Calculated properties

compound  symmetry  case  method  remark  result
interstitial H in a-InGaZnO4 at a reduced density of 5.53 g/cm³  -  O-In3Ga1 sites, averaged  DFT (r2SCAN)  a learned potential made the glass; not checked against measurements  energy relative to the average O site, charge +1 0.18 eV
SiH2Cl2/monolayer WSe2, freestanding  -  intact molecule, surface coverage 0.66 nm^-2  ωB97M-V//r2SCAN+rVV10  not checked against measurements  E_ad (negative values indicate attraction to the surface) -0.40 eV
Ru(cyclo[CCHCHCHCHCH]) adsorbed on Ru(10-15)  -  -  optB88-vdW//rev-vdW-DF2  the same calculation in rev-vdW-DF2 missed its lab check  formation energy referenced to solid Ru and gas-phase CH4 and H2 4.81 eV
Pd_3 cluster on the clean m-HfO2(-111) surface  -  lowest-energy isomer identified, without surface reaction  r2SCAN+rVV10  this method missed its lab check; this method wrongly makes the bulk metal magnetic  excess energy per atom relative to the bulk metal 1.66 eV
attack of aqueous H2SO4 that severs the Zn–O bond of Zn(OH)(H2O)2–OZn(OH)(H2O)2 (a molecular model of indium, gallium, zinc or tin oxides such as IGZO or ITO)  -  3 additional explicit water molecules, 1 M preassociated etchant, incoming ligand binds to the metal first  ωB97M-V/SMD//B3LYP-D4  this method missed its lab check; the metal has fewer neighbors than in many solids, so may react far more easily than its film; the metal may hold too few waters; ωB97M-V's barriers on metals are below measured ones; forms with a further bridge, which can be much lower, were left out  ΔE‡_elec(gas) contribution to ΔG‡ (25 °C) 35.7 kJ mol⁻¹; ΔΔG‡_solv (continuum model, 25 °C) 7.2 kJ mol⁻¹; contribution of the zero-point energy change to the free energy of activation at 25 °C -6.4 kJ mol⁻¹; ΔH_therm contribution to ΔG‡(25 °C) -2.1 kJ mol⁻¹; entropy correction (-TΔS) to the Gibbs activation energy at 25 °C 4.0 kJ mol⁻¹
wurtzite AlN alloyed with Ca and Zr at 8.33% and 8.33% of the cation sites, respectively  -  (0001)-oriented film at 0% biaxial strain, single Al40Ca4Zr4N48 special quasirandom structure  r2SCAN+rVV10  -  mean Z* of N normal to the c axis -2.65 e; average Born effective charge of N, ∥ c -2.81 e
extra tin atom in amorphous SiOₓ where x = 1.5  -  total cell charge +1, mean over cells of the lowest-energy site  DFT (r2SCAN)  this method missed its lab check; the glass is a bond-switching model  minimum interatomic distance to Sn 2.35 Å
the intermediate in the aqueous cleavage of the Si-C bond of Si(CH2SiH3)F2-CH2SiH3 (a cluster model of SiC or SiCO) by HF2⁻  -  3 further explicit waters, etchant at 1 mol/L, associative path; at this point: adduct  B3LYP-D4/C-PCM  -  Si-C bond distance (bond to the leaving group) 1.873 Å
the gas-phase dissociative ionization e⁻ + SnCl2I2 → SnCl2I⁺ + I + 2 e⁻  -  -  B2GP-PLYP-D3(BJ)//ωB97X-D3(BJ)  not checked against measurements  thermodynamic threshold energy at 0 K 10.65 eV
amorphous InGaZnO_x (In/Ga/Zn molar ratio 3/1/1)  -  Zn atom (bonded to 4 O; 2.37 Å from the defect) at interstitial H (charge -1; as a hydroxyl; nearest metals Zn at 2.3 Å, Zn at 2.4 Å, Ga at 2.5 Å, Ga at 2.6 Å and In at 2.6 Å)  LAK on r2SCAN geometries  such values missed their lab check; a learned potential made the glass; it may ionize in a larger cell; metals trap two of the electrons, and in HSE06 such forms are almost never as stable as charge +1  ⁶⁷Zn quadrupole coupling C_Q (eQV_zz/h) 33.7 MHz
unsupported (100) nanosheet of 8 cation layers taken from cubic rock-salt MgO (Fm-3m)  -  pristine surfaces, ε_biaxial = -2%  one-shot HSE06 on r2SCAN+rVV10 orbitals and geometries  not checked against measurements  γ_surf (mean of both faces, relative to the equally strained crystal) 0.88 J m⁻²; energy relative to the bulk rock salt (Fm-3m) phase without strain 138.2 meV per cation; energy of the equally strained crystal that it was cut from relative to the bulk rock salt (Fm-3m) phase without strain 23.0 meV per cation
NiAl  Pm-3m, no. 221  freestanding 1.73 nm thick membrane with (111) surface orientation, made, 21 atomic layers, symmetric Al termination  DFT (r2SCAN)  this method missed its lab check on elements' work functions  workfunction ϕ 4.32 eV
aqueous cleavage of the Si-O bond of Si(CH3)2(OSi(CH3)3)-OSi(CH3)3 by OH⁻  -  explicit solvation by 3 further H2O, 1 mol dm⁻³ etchant, by an associative mechanism  PBE0-D3(BJ)/SMD//B3LYP-D4  this method missed its lab check  free energy of activation ΔG_act (25 °C, max. rise from reactants or any prior minimum) 99.7 kJ mol⁻¹; decadic logarithm of the Eyring–Polanyi rate per bond in s⁻¹ at 25 °C with etchant at 1 mol dm⁻³ -4.7
process e⁻ + CoH(CO)3 → CoH(CO)2⁻ + CO (DEA, gas phase)  -  -  PBE0-D3(BJ)//ωB97X-D3(BJ)  not checked against measurements; the double hybrid and the other functionals disagree  thermodynamic threshold energy at 0 K 0.08 eV
CHCCHCHC* decomposition to CCHCHC* + CH* on an Al-terminated γ-TiAl(110) slab  -  -  harmonic transition-state theory on rev-vdW-DF2  this method missed its lab check on barriers  log₁₀ of the forward rate constant k_f (s⁻¹) at 200 °C 8.9; log₁₀ of the forward rate constant k_f (s⁻¹) at 300 °C 9.7; log₁₀ of the forward rate constant k_f (s⁻¹) at 400 °C 10.3; log10 of the site-normalized backward rate constant in s⁻¹ at unit coverages, 300 °C 4.7
GaAs  P63mc  I1 stacking fault on (0001)  DFT (r2SCAN)  not checked against measurements  planar fault energy -28.6 mJ/m²; unrelaxed fault energy -27.6 mJ/m²
one Cl2 molecule on free-standing pristine hexagonal bilayer SiO2  -  -  RPBE-D3(0) on r2SCAN+rVV10 geometries  r2SCAN+rVV10 missed its lab check on the few such cases measured  physisorption energy E_phys (negative if exothermic) -0.226 eV; adsorption energy in the well inside the pore (vs. free gas, negative if bound) 1.34 eV
silyl-transfer reaction SnCl4 + Si2H6 → Sn(SiH3)Cl3 + SiH3Cl in the gas phase  -  -  transition-state theory with Eckart tunneling on ωB97M-V//ωB97X-D3(BJ)  not checked against measurements  log10 of the fraction of collisions leading to reaction at 100 °C (high-pressure limit) -28.6; log10 of the fraction of collisions leading to reaction at 200 °C (high-pressure limit) -23.6; log10 of the fraction of collisions leading to reaction at 300 °C (high-pressure limit) -20.3; log10 of the fraction of collisions leading to reaction at 400 °C (high-pressure limit) -17.9
wurtzite AlN alloyed with Ga and Gd at 12.5% and 12.5% of the cation sites, respectively  -  fully relaxed Al36Ga6Gd6N48 supercell, one special quasi-random structure  DFT (r2SCAN)  not checked against measurements  unit-cell edge length a 3.208 Å; unit-cell dimension along the c axis 5.119 Å
gaseous IrCp(C4H6)  -  name: (butadiene)(cyclopentadienyl)iridium  ωB97M-V//ωB97X-D3(BJ)  -  C 2p component of the MO emptied upon vertical ionization 47 %; Ir 5d component of the MO emptied upon vertical ionization 44 %; H 1s component of the MO emptied upon vertical ionization 5 %; r_rms (ionized orbital, vertical ionization) 1.9 Å
bilayer of a-HfO2 on top of a-InGaZnO4  -  Zn atom (bonded to 4 O at 1.96 to 2.04 Å; 1.9 Å from the defect's centre; 1.2 Å into the amorphous HfO2 from the interface) at an O vacancy with added 2 F (charge +2; 0.9 Å into the amorphous HfO2 from the interface) in a stack  hybrid DFT (HSE06)  one small model of the interface; includes a wider rearrangement of the stack; atoms move off their sites  zinc partial atomic charge (IAO scheme, ground state) 1.53 e
Cl⁻ formation from gas-phase GeHF2Cl⁻ by neutral loss of GeHF2  -  -  ωB97M-V//ωB97X-D3(BJ)  not checked against measurements  0 K dissociation energy 1.53 eV
transition state of the gas-phase ligand exchange Ir(acac)(CO)2 + Si2H6 → IrH(CO)2 + CH3C(O)CHC(CH3)OSiH2SiH3  -  singlet path, step 1 of 2; acac: acetylacetonate  ωB97X-D3(BJ)  -  magnitude of the imaginary vibrational frequency 198 cm-1; length of the extra iridium-silicon bond connecting the two reaction partners 2.69 Å; Mayer bond index of the additional Ir–Si bond joining the two reactants 0.30; net Hirshfeld charge on the first reactant moiety 0.03 e
an O vacancy with added 2 H near the interface of amorphous HfO2 on amorphous InGa3Zn2O8  -  5.8 Å into the amorphous HfO2 from interface 1  hybrid DFT (HSE06)  one site in one model; the passivant doesn't stay bonded at the defect; this method missed its lab check  isotropic hyperfine coupling constant A_iso of the 177Hf nucleus with the most spin density, charge state +3 184.6 MHz